First-principles data

[PBE+U] Gd2Ti2O5S2 (I4/mmm): formation energy = -3.3 eV/atom
[DFT (LDA)] zeta′-Ag2Ga: formation energy = -0.1 eV/atom
[PET-OMat-S (machine-learned potential)] Rb2CuAsCl6 (P-3m1): formation energy = -1.3 eV/atom
[PBE+U] manganese niobium oxide Mn4Nb2O9 (P-3c1): formation energy = -2.5 eV/atom
[DFT-PBEsol] CuYOS (R3m): formation energy = -1.9 eV/atom
[DFT (LDA)] Mg6S5Se (P3m1): formation energy = -1.5 eV/atom
[DFT-PBEsol] GeTaCSn (P3m1): formation energy = 0.7 eV/atom
[DFT-r2SCAN] MoPO5 (P4/n) (remark: doubtful: it includes the strain energy of another functional's geometry): formation energy = -2.3 eV/atom